First-principles data

GGA-PBEsol run on Ca2Pb4TeSe3S2 (space group Pmm2) finished: hole eff. mass (directional harmonic avg.) = 0.135 m0, median optical transition energy E_med = 3.096 eV, ΔE_mix vs. Pmmm Ca2Pb4Te3Se3 and Pmmm Ca2Pb4Se3S3 = -0.391 meV atom⁻¹
r²SCAN run on Cs2AuP (space group Cmcm) finished: hole eff. mass (directional harmonic avg.) = 0.820 m0, G_Hill = 5.81 GPa, E_Hill = 15.84 GPa, Poisson's ratio (Hill) = 0.363, aggregate compressional wave velocity V_P = 2.157 km/s, transverse acoustic velocity v_T in polycrystalline form = 1.000 km/s
LDA run on HgAl2SnO6 (space group R-3) (remark: doubtful) finished: hole eff. mass (directional harmonic avg.) = 2.463 m0
WC run on Ag2Ga2GeO6 (space group C2/m) finished: hole eff. mass (directional harmonic avg.) = 1.707 m0
r²SCAN run on In2Al3P4As (space group Imm2) finished: hole eff. mass (directional harmonic avg.) = 0.403 m0
rVV10 run on MoTe2 (space group P-6m2) finished: hole eff. mass (directional harmonic avg.) = 1.824 m0
LDA run on Rb2In2As2O (space group C2/m) (remark: doubtful) finished: hole eff. mass (directional harmonic avg.) = 0.316 m0
HSE run on KAg2VO4 (space group I-42m) finished: hole eff. mass (directional harmonic avg.) = 1.212 m0
LDA run on Cd4SeSTe2 (space group I-4) finished: hole eff. mass (directional harmonic avg.) = 0.117 m0
r²SCAN run on Rb3HCl2 (space group P-3m1) (remark: doubtful) finished: hole eff. mass (directional harmonic avg.) = 7.224 m0
r²SCAN run on Mg2Zn3S3O2 (space group P1) (remark: doubtful) finished: hole eff. mass (directional harmonic avg.) = 0.736 m0
SCAN+rVV10 run on Hf4TeSe3H4I4 (space group R3m) finished: hole eff. mass (directional harmonic avg.) = 0.698 m0
LDA run on 4H-CdBr2, 2D form, number of layers: 1 finished: hole eff. mass (directional harmonic avg.) = 0.760 m0
mTASK run on Al3B5N5P3 (space group Cm), sheet, 2 layers finished: hole eff. mass (directional harmonic avg.) = 0.280 m0
GGA-PBEsol run on Cs2InCl5 (space group I4mm) (remark: doubtful: two programs disagree under PBEsol) finished: hole eff. mass (directional harmonic avg.) = 2.654 m0
r²SCAN run on AgCdPS4 (space group C2) finished: hole eff. mass (directional harmonic avg.) = 0.786 m0
optPBE-vdW run on double perovskite La2NiTiO6 (remark: doubtful) finished: hole eff. mass (directional harmonic avg.) = 0.997 m0
rVV10+SOC run on K2TlCl3 (space group Immm) (remark: doubtful) finished: hole eff. mass (directional harmonic avg.) = 0.914 m0
WC run on BeCdSe2 (space group Pmn21) (remark: doubtful) finished: hole eff. mass (directional harmonic avg.) = 0.716 m0
r²SCAN run on RbNa2H3 (space group Immm) finished: hole eff. mass (directional harmonic avg.) = 1.774 m0
r²SCAN+D3(BJ) run on SnTeS4 (space group C2/m), 2D form, number of layers: 1 finished: hole eff. mass (directional harmonic avg.) = 0.509 m0
WC run on BaSrMgH6 (space group P3m1) finished: hole eff. mass (directional harmonic avg.) = 0.804 m0
r²SCAN run on Cs2Ga2As2O (space group C2/m) (remark: doubtful) finished: hole eff. mass (directional harmonic avg.) = 1.580 m0
GGA-PBEsol run on Ba2InGa3O8 (space group R-3m) finished: hole eff. mass (directional harmonic avg.) = 2.811 m0, G_Hill = 22.69 GPa, E_Hill = 64.26 GPa, Poisson's ratio (Hill) = 0.416, aggregate compressional wave velocity V_P = 5.065 km/s, transverse acoustic velocity v_T in polycrystalline form = 1.917 km/s
GGA-PBEsol run on RbCaBrI2 (space group P21/m) finished: hole eff. mass (directional harmonic avg.) = 1.736 m0, G_Hill = 5.44 GPa, E_Hill = 14.06 GPa, Poisson's ratio (Hill) = 0.292, aggregate compressional wave velocity V_P = 2.227 km/s
vdW-DF-C09 run on KNa2YBr6 (space group R3) (remark: doubtful) finished: hole eff. mass (directional harmonic avg.) = 7.418 m0
r²SCAN run on In4SeS3, 2D form finished: hole eff. mass (directional harmonic avg.) = 4.008 m0
r²SCAN run on AlGa4P2As3 (space group Cm) finished: hole eff. mass (directional harmonic avg.) = 0.204 m0, ΔE_mix vs. Imm2 Al5P2As3 and Imm2 Ga5P2As3 = -2.081 meV atom⁻¹
GGA-PBEsol run on K4AgCl5 (space group I4) finished: hole eff. mass (directional harmonic avg.) = 1.983 m0, G_Hill = 8.22 GPa, E_Hill = 21.69 GPa, second-order elastic constant C11 = 37.97 GPa, second-order elastic constant C12 = 19.13 GPa
rev-vdW-DF2 run on Al5GaSe6 (space group Cm) finished: hole eff. mass (directional harmonic avg.) = 0.366 m0
r²SCAN+D3(BJ) run on Cu4Sb4SeS3Te4 (space group Pm) (remark: doubtful) finished: hole eff. mass (directional harmonic avg.) = 0.549 m0
HSE run on RbKSrCr2O8 (space group R3m) (remark: doubtful) finished: hole eff. mass (directional harmonic avg.) = 2.858 m0